First-principles data

crystal  space group  method  E_mix (ref. LuF₃ and YF₃, both Pm-3m) [meV atom⁻¹]
YLuF₆  Fm-3m  optB88-vdW  -1.599